First-principles data

- (001) CaSn2Bi2 surface in Cmcm, orthorhombic, 9.2 Å thick film: SG4 density of states N(E) averaged over approximately EF ± 0.2 eV 0.468 states/eV per atom
- Ca2Ta2O7 in Fd-3m, S substituting for O (next to 2 Ta), 1 in 28: DFT-r2SCAN substitution energy 4.69 eV
- (110) Pd7SnP2 surface in Fmmm, orthorhombic, 4.0 Å thick film: DFT-r2SCAN (remark: doubtful) density of states N(E) averaged over approximately EF ± 0.2 eV 0.442 states/eV per atom
- MgScCu4 in F-43m, cubic, Sc(Mg)^×, 48-atom supercell, referenced to the pure elements: PET-MAD-S 1.6 (machine-learned potential) E_form 0.19 eV
- CsCrVCl6 in P312, (11-20) surface, 9.3 Å film: PBEsol+DMFT maximum long-time d-shell magnetic moment in the paramagnetic phase 3.000 μ_B, highest instantaneous on-site magnetic moment of the d electrons 3.120 μ_B
- CaIn2Bi2 in P6_3/mmc, hexagonal, La(Ca), site fraction 1/6: DFT-HSE06 (remark: doubtful: it includes the strain energy of another functional's geometry) substitution energy 0.08 eV
- tetragonal yttrium orthoniobate, In(Y), site fraction 1/8: DFT-PBEsol substitution energy 6.12 eV
- LaYRuCu in F-43m, cubic: DFT-HSE06 (remark: doubtful: it includes the strain energy of another functional's geometry) formation energy -0.26 eV per atom